formula, symmetry, system, functional, remark, result
YAgSe₂ (112̄0), #164, t_film = 8.0 Å, mBEEF, doubtful: it includes the strain energy of another functional's geometry, surface formation energy 0.4 J m⁻²
Sr₃Nb₄O₁₂, #204, -, HSE06, -, DOS within ~0.4 eV of E_F 0.151 states/eV per atom
W₂MoGe₃Si₃, #8, "neutral Si vacancy (next to 3 Ge, 2 Mo, 2 Si and 3 W), periodic cell with 27 atoms", PBEsol, -, DOS within ~0.4 eV of E_F 0.360 states/eV per atom
hexagonal YGaO₃, #185, "Ga-site In, 1-in-6 replacement", r²SCAN, -, lattice parameter along the a axis 6.084 angstrom; unit-cell edge length c 11.75 angstrom; mean distance between the dopant and its 5 nearest neighbours 2.125 angstrom; volume change per atom 2.167 %